Calculated properties

compound & case & functional & remark & work function of the surface without the monolayer [eV] \\
\hline
pristine Ni(111) & ordered monolayer of the phosphonic acid C12H27O3P (R-PO(OH)2 → RPO3* + H2, R = dodecyl), 4.81 molecules/nm², 1 per cell & optB88-vdW on rev-vdW-DF2 geometries & not checked against measurements; noisy by about 0.05 eV & 5.39 \\
pristine Ir(111) & ordered monolayer of the alkyne C10H18 (R-C≡CH → RCC* + ½ H2, R = octyl), 5.24 molecules/nm², 1 per cell & r2SCAN+rVV10 on rev-vdW-DF2 geometries & not checked against measurements & 5.64 \\
pristine Cu(110) & ordered monolayer of the thiol C12H26S (R-SH → RS* + ½ H2, R = dodecyl), 3.72 molecules/nm², 1 per cell & rev-vdW-DF2 & not checked against measurements & 4.73 \\
bare RuO2(110) & ordered monolayer of the carboxylic acid C7H6O2 (R-COOH → RCOO* + H*, R = phenyl, H* on a surface anion), 2.55 molecules per nm², 1 per cell & optB88-vdW on rev-vdW-DF2 geometries & not checked against measurements; r2SCAN+rVV10's magnetism here may be an artefact; noisy by about 0.05 eV & 5.75 \\
bare Ta(110) & ordered monolayer of the phosphonic acid C12H11O3P (R-PO(OH)2 → RPO3H* + ½ H2, R = biphenyl-4-yl), 4.35 molecules per nm², 2 per cell & optB88-vdW on rev-vdW-DF2 geometries & not checked against measurements; noisy by about 0.05 eV & 4.99 \\
bare W(110) & ordered monolayer of the phosphonic acid C6H2F5O3P (R-PO(OH)2 → RPO3H* + ½ H2, R = pentafluorophenyl), 4.04 molecules per nm², 2 per cell & optB88-vdW on rev-vdW-DF2 geometries & not checked against measurements; noisy by about 0.05 eV & 5.07 \\
pristine Pt(111) & ordered monolayer of the carboxylic acid C12H24O2 (R-COOH → RCOO* + ½ H2, R = undecyl), 5 molecules/nm², 1 per cell & optB88-vdW on rev-vdW-DF2 geometries & not checked against measurements; noisy by about 0.05 eV & 5.99 \\
pristine Re(0001) & ordered monolayer of the carboxylic acid C7H6O2 (R-COOH → RCOO* + ½ H2, R = phenyl), 3.81 molecules/nm², 2 per cell & r2SCAN+rVV10 on rev-vdW-DF2 geometries & not checked against measurements & 5.18 \\
bare Rh(111) & ordered monolayer of the phosphonic acid C6H7O3P (R-PO(OH)2 → RPO3* + H2, R = phenyl), 3.22 molecules per nm², 1 per cell & optB88-vdW on rev-vdW-DF2 geometries & not checked against measurements; noisy by about 0.05 eV & 5.47 \\
pristine Al(111) & ordered monolayer of the amine C18H39N (R-NH2 → RNH2*, R = octadecyl), 4.84 molecules/nm², 1 per cell & BEEF-vdW on rev-vdW-DF2 geometries & not checked against measurements & 4.32 \\
pristine Ag(111) & ordered monolayer of the phosphonic acid C18H39O3P (R-PO(OH)2 → RPO3* + H2, R = octadecyl), 3.97 molecules/nm², 2 per cell & optB88-vdW on rev-vdW-DF2 geometries & not checked against measurements; noisy by about 0.05 eV & 4.80 \\
bare θ-TaN(0001), Ta termination & ordered monolayer of the carboxylic acid C13H26O2 (R-COOH → RCOO* + ½ H2, R = dodecyl), 3.84 molecules/nm², 2 per cell & r2SCAN+rVV10 on rev-vdW-DF2 geometries & not checked against measurements & 5.24 \\
adsorbate-free RuAl(110) & ordered monolayer of the carboxylic acid C3H6O2 (R-COOH → RCOO* + ½ H2, R = ethyl), 3.99 molecules/nm², 1 per cell & optB88-vdW on rev-vdW-DF2 geometries & not checked against measurements; r2SCAN+rVV10's magnetism here may be an artefact; noisy by about 0.05 eV & 4.92 \\